First-principles data

Ag1 Cd1 In1 Se3 [No. 8] | DFT (LDA) (remark: doubtful: it includes the strain energy of another functional's geometry) | heat of formation: -0.39 eV/atom
Ag2 Ba2 O3 S1 [No. 69] | MACE-MPA-0 (machine-learned potential) | heat of formation: -1.37 eV/atom
Cl1 H2 Lu1 S2 [No. 11] | r2SCAN+rVV10 | heat of formation: -1.34 eV/atom
Ba2Zn4Bi3P [C222] | MACE-MPA-0 (machine-learned potential) (remark: doubtful: it relaxed to a cell whose proportions differ from the given one's by over 8%) | heat of formation: -0.37 eV/atom
ordered In$_{0.5}$Al$_{0.5}$As$_{0.5}$Sb$_{0.5}$ [No. 17] | DFT-PBEsol | heat of formation: -0.17 eV/atom
Al2 Ge1 S1 [No. 122] | DFT-HSE06 | heat of formation: -0.49 eV/atom
Ir1 Ni1 Pt1 Ta1 [No. 119] | RPA@r2SCAN | heat of formation: -0.59 eV/atom
Br3 Cd1 Cl3 Rb1 Sb1 [No. 1] | DFT-r2SCAN | heat of formation: -1.32 eV/atom
Bi2 S1 Sn2 Te4 [No. 160] | r2SCAN+rVV10 | heat of formation: -0.28 eV/atom
ordered Mg$_{0.25}$Zn$_{0.5}$Cd$_{0.25}$S$_{0.5}$Se$_{0.5}$ [No. 6] | DFT-HSE06 | heat of formation: -1.00 eV/atom
BePbCd2S4 [I-42m] | DFT-HSE06 | heat of formation: -0.73 eV/atom
YAlCO [R-3m] | DFT-HSE06 | heat of formation: -1.78 eV/atom
ordered Cd$_2$PbS$_{0.5}$Se$_{2.5}$ [No. 156] | PBEsol+D3(BJ) (remark: doubtful: it includes the strain energy of another functional's geometry) | heat of formation: -0.39 eV/atom
Cu1 Ga2 Li1 S3 Se1 [No. 8] | DFT-PBEsol | heat of formation: -0.78 eV/atom
Al1 F5 Li2 [No. 123] | MS0 | heat of formation: -3.03 eV/atom
Cl4 Li2 Pb1 [No. 12] | DFT-r2SCAN | heat of formation: -1.75 eV/atom
S2 Se1 Y2 [No. 71] | DFT-r2SCAN | heat of formation: -2.37 eV/atom
Ag2 In4 Zr1 [No. 123] | r2SCAN+rVV10 | heat of formation: -0.20 eV/atom
Pt1 Se4 Sn1 [No. 74] | LAK (remark: doubtful: it includes the strain energy of another functional's geometry) | heat of formation: -0.39 eV/atom
ordered Si$_{0.375}$Ge$_{0.625}$ [No. 215] | DFT (LDA) | heat of formation: 0.02 eV/atom
K2 Pb1 Se2 [No. 164] | PET-OMAD-S (machine-learned potential) | heat of formation: -0.80 eV/atom
Ag2 F7 Na1 Ti1 [No. 8] | DFT-r2SCAN | heat of formation: -2.64 eV/atom
Al4 Cu1 Pt1 Zr2 [No. 38] | DFT-HSE06 (remark: doubtful: it includes the strain energy of another functional's geometry) | heat of formation: -0.74 eV/atom
Hf2 Li1 N3 [No. 164] | PET-OMAD-S (machine-learned potential) | heat of formation: -1.67 eV/atom